| Compound | Space group | Case | Method | Remark | Result | experiment |
|---|---|---|---|---|---|---|
| ZrHf2S4Se2 | Cm, monoclinic | - | rVV10 | - | lowest Γ-point phonon frequency excluding acoustic modes (imaginary reported as negative) 52.86 1/cm | - |
| SnZrTe | P4/nmm, tetragonal | - | PET-OMat-S (machine-learned potential) | - | volume 24.7 Å^3/atom | - |
| AlRb2H5 | P4/mmm, tetragonal | - | SCAN | - | hole effective mass mh* harmonically averaged over directions 0.992 m_e | - |
| tetragonal PbTiO3 | P4mm | +1.5% uniaxial strain along [110] | LDA | - | calculated minimum direct band gap 2.181 eV | - |
| IrKS2 | P-3m1, trigonal | - | TM | - | hole effective mass mh* harmonically averaged over directions 0.963 m_e | - |
| ScYNa2S4 | P2/m, monoclinic | - | PBEsol | - | transverse sound velocity vt of the polycrystalline aggregate 3.325 km/s; Debye temperature from elastic constants 398.2 K | - |
| Ti2ZnAl3 | R-3m | - | r2SCAN | - | ΔEf -0.40 eV/atom | - |
| Nb2HfO4 | I41/amd, tetragonal | at the lattice parameters of HfV2O4 | PET-OMat-S (machine-learned potential) | doubtful: this method may have relaxed the cell to another structure than the given one | lowest Γ-point phonon frequency excluding acoustic modes (imaginary reported as negative) -259.6 1/cm | - |
| AlB2-type ZrB2 | P6/mmm | -2.4% uniaxial strain along [1-100] | LAK | - | electronic density of states near the Fermi level (within about 0.2 eV) 0.092 states/eV per atom; energy relative to the unstrained structure 11.01 meV atom⁻¹; uniaxial normal stress (compression negative) -14.20 GPa | - |
| Ti4SiC3 | Pm-3m | - | r2SCAN | - | ρ 4.546 g/cm3; average nearest-neighbor distance 2.268 Å; lattice parameter a 4.537 Å; average bond length from C to its 6 closest atoms 2.268 Å; average bond length from Si to its 6 closest atoms 2.268 Å | Ti4SiC3 (P63/mmc): density = 4.59 g/cm³ (theoretical density from lattice parameters) |
| Zr3SeTe5 | P3m1 | +1.6% biaxial strain in the (0001) plane | r2SCAN+D3(BJ) | - | lowest Γ-point phonon frequency excluding acoustic modes (imaginary reported as negative) 19.73 1/cm | - |
| SnTlMn | I4mm, tetragonal | - | TASK | - | net magnetic moment μ 1.43 Bohr magnetons per atom | - |
| Ta8Co3C | P422 | - | PBEsol | - | bulk modulus B0 249 GPa | - |
| ZnBaOS | P63mc, hexagonal | - | r2SCAN+D4 | - | εs 11.5 | - |
| Ga3Al4P6Bi | R3m, rhombohedral | - | PET-MAD-S 1.6 (machine-learned potential) | - | volume 21.8 Å^3/atom | - |
| VCa2O3 | Immm, orthorhombic | [010] axis strained uniaxially by +1.6% | HLE16 | - | highest spin moment of any atom 2.878 μ_B | - |
| PtBaAs2O8 | C2/m, monoclinic | - | PBEsol | - | εs 12.8 | - |
| PbSnCa6NF | F-43m, cubic | - | SevenNet-0 (machine-learned potential) | - | transverse sound velocity vt of the polycrystalline aggregate 2.009 km/s; Debye temperature from elastic constants 231.6 K | - |
| GaIn2NaBr4 | P2/m, monoclinic | - | MACE-MPA-0 (machine-learned potential) | - | volume 34.1 Å^3/atom | - |
| MoPt2Au | P4/mmm | - | SevenNet-l3i5 (machine-learned potential) | - | volume 16.2 Å^3/atom | - |
| LiCuIn2Te3Se | Cm | - | HSE06 | - | calculated energy gap 1.12 eV | - |
| SnNi5 | Cmmm, orthorhombic | - | r2SCAN | - | ΔEf -0.02 eV/atom | - |
| La2SrO4 | Fd-3m, cubic | - | PET-MAD-S 1.6+D3(BJ) (machine-learned potential) | - | volume 19.3 Å^3/atom | - |
| Zn2HgMgTeSe3 | Cm, monoclinic | - | SevenNet-0 (machine-learned potential) | - | ΔEf -0.65 eV/atom | - |
| CdPbO2 | Pnma, orthorhombic | at 8 GPa | r2SCAN | - | calculated minimum direct band gap 1.655 eV | - |
| Ba3Lu2O7 | I4/mmm | at 6 GPa | r2SCAN+SOC | - | electronic density of states near the Fermi level (within about 0.4 eV) 0.721 states/eV per atom | - |
| C2BiO3 | C2/m, monoclinic | biaxially strained by -0.8% in the (100) plane | TPSSh | - | calculated energy gap 3.24 eV | - |
| Zn4S2SeTe | P-4m2, tetragonal | - | Stillinger-Weber (force field) | - | lowest Γ-point phonon frequency excluding acoustic modes (imaginary reported as negative) 73.26 1/cm | - |
| RuSi | P21/c | on the lattice of CoSi | PBEsol | - | ρ(300 K) 18.6 μΩ·cm | - |
| Sn2Mo6O | P-3m1, trigonal | - | r2SCAN+rVV10 | - | electronic density of states near the Fermi level (within about 0.2 eV) 0.603 states/eV per atom | - |
| AgTi3 | Pm-3n, cubic | - | HSE06 | - | ΔEf 0.08 eV/atom | - |
| AlGaInP3 | Cmc21, orthorhombic | - | r2SCAN | - | ρ 3.817 g/cm3; average nearest-neighbor distance 2.391 Å; lattice parameter a 3.950 Å; lattice constant b 20.62 Å; c 6.505 Å; average P-site bond length (4 nearest neighbors) 2.431 Å | - |